Computed values

DFT-r2SCAN predicts that Ga<sub>2</sub>CoLi [Fm-3m, #225] has a ΔH<sub>f</sub> of -0.22 eV per atom.

r2SCAN, for the best-conducting or the mean polarisation predicts that Ba2BiPtO6 [Fm-3m] has a lowest plasmon energy (best-conducting or mean polarization) of 1.27 eV.

a learned potential, quasi-harmonic to first order, on a structure that the potential relaxed and DFT didn't gives CuLuBC [P4/nmm, #129] an α<sub>c</sub> (300 K, MLIP) of 8.9 ppm/K.

r2SCAN+rVV10 gives GaInS<sub>3</sub> [P3m1, #156] a mean conduction-band effective mass parallel to the layers of 0.18 mₑ.

DFT-r2SCAN predicts that MoK<sub>2</sub>Ge<sub>2</sub> [R-3, #148] (wavelength: 555, thickness: 200) has a b* value of 8, a C* value in CIELAB colour space of 9, a flat-surface solar absorptance of 60 %, a T<sub>vis</sub> (daylight, 200 nm thick film) of 0.0 %, a width of the hyperbolic energy window of 0.45 eV and a variation of reflectance R with polarisation at 555 nm of 5 points.

Measurements on CrO3 (Ama2) find an optical gap of 2.0 eV. an optimally tuned hybrid gives CrO<sub>3</sub> [Ama2, #40] a calculated band gap of 3.82 eV.

DFT-HSE06 predicts that As3O3Br3 [P31m] has a calculated band gap of 3.67 eV.

DFT (LDA) predicts that Be<sub>2</sub>RaCl<sub>6</sub> [P-1, #2] has an attenuation length at a wavelength of 30.4 nm from time-dependent DFT of 182.7 nm, an attenuation length at a wavelength of 58.4 nm from time-dependent DFT of 8.5 nm, a reflectance at a wavelength of 30.4 nm from time-dependent density functional theory of 0.40 %, a reflectance at a wavelength of 58.4 nm from time-dependent density functional theory of 15.5 % and an optical penetration depth at 30.4 nm divided by that at 58.4 nm of 21.5.

DFT-r2SCAN predicts that PbTlCdPd<sub>3</sub> [P-6m2, #187] has a cell volume per atom of 21.3 Å³/atom.

DFT-r2SCAN predicts that CsBi4F13 [I-4] has a ΔH<sub>f</sub> of -2.67 eV per atom.

DFT-r2SCAN predicts that Cu<sub>3</sub>Se<sub>2</sub>S [P-6m2, #187] has a cell volume per atom of 18.6 Å³/atom.

r2SCAN with independent particles and HSE06's gap, where absorption reaches 1 per μm predicts that gamma′-GaSe [R-3m, #166] (gap: HSE06, wavelength: 589, thickness: 500) has a threshold energy hν for an absorption coefficient of 1 per micron of 1.60 eV.

DFT (LDA) gives BiSn2Te2 [R3m] (compare: mixture) a volume in the local-density approximation of 29.93 Å³/atom and a formation energy in the local density approximation of -0.094 eV per atom.

optB86b-vdW gives Ba2BrF2 [P4mm] a cell volume per atom of 28.9 Å³/atom.

DFT-r2SCAN predicts that LiTiCuZn [F-43m] has a net spin moment of 0.00 μ_B/atom.

PBEsol against the same mixture gives Be<sub>12</sub>Pd [I4/mmm, #139] (compare: mixture) a PBEsol decomposition energy ΔE<sub>decomp</sub> (compound minus competing-phase mixture) of 89 meV/atom.

DFT-r2SCAN predicts that TaMg<sub>2</sub>Li<sub>3</sub>O<sub>6</sub> [C2/c, #15] (nonmagnetic calculation) has a cell volume per atom of 9.2 Å³/atom.

r2SCAN+rVV10 gives RbCaAg2Te4 [I4mm] a cell volume per atom of 29.5 Å³/atom.

DFT-r2SCAN predicts that Ni<sub>2</sub>LuCaAs<sub>2</sub> [P6<sub>3</sub>/mmc, #194] has a cell volume per atom of 18.3 Å³/atom.

DFT-PBEsol gives NbTaBaO<sub>6</sub> [P-3, #147] a net spin moment of 0.00 μ_B/atom.

Experiment gives K3BAs2 (C2/c) a density of 2.468 g/cm³ (monoclinic, calculated from X-ray cell). DFT-r2SCAN gives K<sub>3</sub>BAs<sub>2</sub> [C2/c, #15] a ρ<sub>calc</sub> of 2.48 g cm⁻³, a decomposition energy ΔE<sub>d</sub> (compound minus competing phases) of -27 meV/atom and an E<sub>coh</sub> of 2.92 eV per atom.

DFT-r2SCAN predicts that CoThP [Pnma, #62] has a cell volume per atom of 18.2 Å³/atom.

DFT-HSE06 predicts that SnGe<sub>2</sub>O<sub>6</sub> [C2/m, #12] has a net spin moment of 0.00 μ_B/atom.

r2SCAN+rVV10 fit to orders, Monte Carlo gives ordered MnSe<sub>0.75</sub>S<sub>0.25</sub> [P-6m2, #187] (transition: Néel) a Néel temperature from energy mapping of 547 K.

r2SCAN+rVV10 gives NbMgC<sub>2</sub>O<sub>5</sub> [C2/m, #12] a net spin moment of 0.00 μ_B/atom.

DFT-r2SCAN predicts that Pd<sub>3</sub>KB [P6/mmm, #191] has a cell volume per atom of 15.8 Å³/atom.

vdW-DF-cx gives Mo<sub>2</sub>CCl<sub>2</sub> [P-3m1, #164] a cell volume per atom of 16.3 Å³/atom.

DFT-r2SCAN gives RuAcH<sub>3</sub> [Pm-3m, #221] (remark: the magnetic order is undecided) a net spin moment of 0.05 μ_B/atom.

DFT-r2SCAN gives Ti<sub>3</sub>Y<sub>2</sub>Ca<sub>3</sub>O<sub>12</sub> [Ia-3d, #230] a net spin moment of 0.00 μ_B/atom.

r2SCAN+rVV10 gives Ca2Pb(TeO3)3 [P21/c] a cell volume per atom of 17.4 Å³/atom.

DFT-r2SCAN predicts that Li<sub>2</sub>TlO<sub>2</sub>H [Amm2, #38] has a m<sub>e</sub>* of 0.54 mₑ.

Measurements on GaO2H (orthorhombic, Pnma) find a density of 5.2 g/cm³. DFT-r2SCAN predicts that β-GaO<sub>2</sub>H [Pmn2<sub>1</sub>, #31] has a ρ<sub>calc</sub> of 5.41 g cm⁻³, a decomposition energy ΔE<sub>d</sub> (compound minus competing phases) of 14 meV/atom and an E<sub>coh</sub> of 4.42 eV per atom.